rev-vdW-DF2 run on CH2OH adsorbed on Mo(110) with a precoverage of 12.5 CO nm⁻², 1.12 nm² cell finished: Bader charge on the adsorbate (net) = -0.31 e, ΔWF on adsorption = 0.02 eV, ω_max of the adsorbate (harmonic) = 3327 cm⁻¹
DD-PBE0 on HSE06 geometries run on 4H-silicon carbide (P63mc, hexagonal), point defect Os_Si, 4H polytype, charge +1, spin 1/2, on the quasi-cubic site of Si, about Cs symmetry, nucleus: Os with 4 C at 1.95 to 1.98 Å, part of the defect and with the most spin (remark: transition-metal guests' couplings missed their lab check; much of the isotropic part may be the PAW potential's error; the PAW potential made test molecules' isotropic parts too large; the orbital term is left out, and may be large; the isotropic part lacks core polarization) finished: ¹⁸⁹Os isotropic hyperfine coupling constant = -175 MHz
transition-state theory on RPBE//r2SCAN+rVV10 run on otherwise adsorbate-free GaN(10-10) surface, reaction In(CH3)2* + H* → InCH3* + CH4(g) (elimination from an adsorbed fragment; the group's CH3 leaves with the other site's H) at two bonded surface atoms (Ga-H and N-In(CH3)2), 1.32 nm² cell (remark: not checked against measurements; the surface rearranged as it relaxed) finished: log k (base 10, s⁻¹), 700 °C = 2.9, log k (base 10, s⁻¹), 900 °C = 4.7, log k (base 10, s⁻¹), 1100 °C = 6.0
LAK on r2SCAN geometries run on 4H-SiC (P63mc) doped with 3.8×10²⁰ cm⁻³ Te (0.781% of the C sublattice), periodic array of neutral dopants, site beside 4 Si (hexagonal), at the undoped r2SCAN lattice, site symmetry m, no spin-orbit coupling (remark: not checked against measurements; another form is close in energy, and other methods may prefer it) finished: change in energy on doping of the fourth-lowest level of the split conduction band edge = 0.158 eV, percentage spectral weight of the fourth-lowest split CBM level = 8 %
hybrid DFT (HSE06) run on an O vacancy with added N near the interface of monoclinic HfO2(001) on amorphous SiO2, 5.9 Å into the monoclinic HfO2 from interface 1 (remark: one site in one model; this method missed its lab check) finished: A_iso(14N) of the atom with the highest spin population, q = 0 = 16.5 MHz
r2SCAN on HSE06 geometries run on monoclinic HfO2 (P21/c), Nb on Hf's site next to interstitial O, charge 0, spin 1/2, about C1 symmetry, nucleus: Hf with 7 O at 2.05 to 2.26 Å, 3.12 Å from the atom with the most spin (remark: this charge is never the stable one; the isotropic part lacks core polarization) finished: isotropic component of the ¹⁷⁷Hf hyperfine tensor = -10.8 MHz, dipolar ¹⁷⁷Hf hyperfine coupling constant T (A∥ = a_iso + 2T) = -0.38 MHz
r2SCAN on r2SCAN+rVV10 geometries run on amorphous Si3N4 with 4.3 F and 4.3 NH per nm², intact adsorbed BCl3, coverage 0.86 per nm² (remark: one small patch, and a learned potential made the glass; the surface is metastable, as it has a lower form) finished: ΔE_vac relative to the adsorbate-free surface = 1.40 eV
r2SCAN on r2SCAN+rVV10 geometries run on NH2- and H-passivated Si(100)-2×1 (one of each per dimer, NH2 lining one side of the row and H the other), O atom (in C5H2F6O2; bonded to H and C; accepting an H bond from N, donating an H bond to O) of reacted hexafluoroacetylacetone (enol) (inserted into a surface Si-Si bond), coverage 0.85 per nm² (remark: other products may be lower) finished: ground-state Bader charge of O = -1.22 e, Bader charge of O with the core hole (hole charge included) = -0.74 e, adsorbate's uptake of Bader electrons in response to core ionisation (overstates the charge transfer) = 0.19
DFT (LDA) run on Nb-substituted perovskite KTaO3 (6 Nb on Ta sites per 8 formula units), one quasi-random cell, stress-free, space group Cm, pseudocubic axes a ≤ b ≤ c (remark: not checked against measurements; one mode may be slightly unstable) finished: cell length a = 3.959 Å, length of lattice vector b = 3.959 Å, c-axis lattice constant = 3.967 Å, V_cell/Z = 62.17 Å^3, mean octahedron–anion–octahedron bond angle = 174.9 deg
DFT (r2SCAN) run on an extra Ar atom in amorphous TaN, in one cell, at the most stable site, with nearby atoms N 2.69, N 2.74, N 2.74, N 2.75, N 2.78, N 2.80, Ta 2.93, Ta 2.94, Ta 2.98, N 3.09, Ta 3.09, Ta 3.10, Ta 3.13, Ta 3.35, Ta 3.36, Ta 3.42 Å away, without zero-point energy (remark: not checked against measurements; a most stable site has a host atom moved to another place, and a lower one may have been missed; a learned potential made the glass) finished: solution energy at the most stable site per atom, from Ar gas = 3.85 eV
rev-vdW-DF2 run on uncoated AlN(10-10) substrate, ordered monolayer of the carboxylic acid C12H22O2 (R-COOH → RCOO* + H*, R = undec-10-enyl, H* on a surface anion), 3.24 molecules per nm², 1 per cell (remark: this kind of calculation missed its lab check) finished: monolayer thickness (top atom of the uncoated surface to top atom of the molecules, excluding H) = 10.8 Å
DD-RSH-CAM run on zinc-blende boron arsenide, point defect Pd_B (remark: less sure for a partly filled d or f shell) finished: (+/0) CTL above the VBM = 0.59 eV, (+/0) CTL below the CBM = 1.20 eV, (0/-) CTL above the VBM = 1.18 eV, (0/-) CTL below the CBM = 0.61 eV
DD-r2SCAN run on hexagonal lanthana (P-3m1, trigonal), (F_O + Y_La) complex, in its lowest form at each charge (remark: not checked against measurements) finished: (+/-) CTL above the VBM = 5.48 eV, pressure coefficient of ε(+1/-1) − E_V = 31 meV/GPa, d(E_C − E_T)/dp, +1/-1 level = -28 meV/GPa
LAK on r2SCAN geometries run on a-Ga-Zn-O (cation ratio Ga:Zn = 1:2), O atom (bonded to 1 Ga and 2 Zn at 1.84 to 1.90 Å), defect-free, quenched sample 5 (remark: such values missed their lab check; a learned potential made the glass) finished: ¹⁷O QCC (C_Q) = 3.63 MHz
r2SCAN-D4//ωB97X-D3(BJ) run on the gas-phase insertion MoCl5 + SiHCl → Mo(SiHCl2)Cl4 (remark: the same calculation in ωB97M-V missed its lab check on transition metals' reaction enthalpies; an atom bridges the metal and another atom in the product) finished: enthalpy of reaction at 298 K = -249.1 kJ/mol
DD-PBE0 on HSE06 geometries run on sinoite (disilicon dinitride oxide), (B_Si + P_Si) complex, charge +1, spin 1/2, about C1 symmetry, nucleus: N with 3 Si at 1.70 to 1.75 Å, 2.74 Å from the atom with the most spin (remark: not fully relaxed) finished: isotropic ¹⁴N hfcc = 4.74 MHz, axial part b of the ¹⁴N hyperfine interaction (A∥ = a_iso + 2b) = 2.18 MHz, ¹⁴N NQCC = -2.15 MHz, spin-up minus spin-down electron count in the atom's Voronoi cell = 0.037 electrons
r2SCAN+rVV10 run on isolated slab of 6 cation layers cleaved from bulk rutile SnO2 (P42/mnm) along the (100) plane, 2×1 cell, with 1 × (O added as a peroxide) on each face per 30 Å² cell (remark: not checked against measurements) finished: cation Bader charge averaged over cation layer 1 on both sides (layer 1 = outermost) = 2.50 e, cation Bader charge averaged over cation layer 2 on both sides (layer 1 = outermost) = 2.59 e, cation Bader charge averaged over cation layer 3 on both sides (layer 1 = outermost) = 2.60 e
RPBE//rev-vdW-DF2 run on the reaction Al(N(CH3)2)(CH3O)* → Al(N(CH3)2)* + CH3O* on Al-terminated D023-ZrAl3(110) (remark: this method puts whole depositions too far uphill) finished: reaction energy with each species adsorbed separately = 0.15 eV
hybrid DFT (HSE06) run on alpha-quartz SiO2 (P3221), C on O's site next to interstitial K, net spin 2 μB at charge +1 and 1 μB at charge 0, in a metastable form at charge 0 (remark: the carrier changes its orbital on the way; such barriers missed their lab check, and real ones can be far lower) finished: electron capture barrier from Marcus theory (initial charge state +1) = 1.23 eV, ΔE_b for hole capture, q = 0 (classical, from potential energy curves along the configuration coordinate) = 1.81 eV, hole capture barrier from Marcus theory (initial charge state 0) = 1.68 eV
rev-vdW-DF2 run on the reaction AlCl* → Al* + Cl* on Al-terminated Ni2Al3(10-11) (remark: this method missed its lab check; the saddle has no imaginary mode on a rigid slab) finished: E_a from the adsorbed reactant = 0.41 eV, transition-state energy relative to the gas-phase reactant = -1.81 eV
LAK on r2SCAN geometries run on a-Ga-Zn-O (cation ratio Ga:Zn = 1:5), Zn atom (bonded to 4 O; 3.92 Å from the defect) at an O vacancy holding one H (charge -1; as H on metal; the missing O was bonded to 1 Ga and 3 Zn; nearest metals Ga at 1.6 Å, Zn at 1.8 Å, Zn at 2.1 Å, Zn at 2.7 Å and Ga at 3.2 Å) (remark: such values missed their lab check; a learned potential made the glass; metals trap two of the electrons, and in HSE06 such forms are almost never as stable as charge +1; the sign means little, as η is near 1) finished: QCC C_Q for Zn-67 = -22.3 MHz
rev-vdW-DF2 run on the reaction NH3* → NH2* + H* on Ru(10-15) precovered with 1.2 dmbd per nm², 1.69 nm² cell, dmbd: 2,3-dimethylbutadiene (remark: this method missed its lab check on clean surfaces' barriers; the clean surface's cell may differ in width) finished: transition-state destabilization relative to the clean surface, both energies referenced to the gas (positive = less stable) = 0.04 eV
DFT (r2SCAN) run on titanium silicon carbide (P63/mmc, hexagonal), H bound to the Ti vacancy, the lowest of the inequivalent Ti sites, H next to 3 Ti, one Si atom moved from its own site to a site of Ti finished: Bader charge on H = -0.59 e, QTAIM atomic basin volume of H = 7.3 Å^3
CCSD(T) with measured sublimation enthalpies run on reaction WCl5(g) + 5/2 CH3OH(g) → W(s) + 5/2 HCHO(g) + 5 HCl(g) finished: ΔH_298K for the reaction = 2.27 eV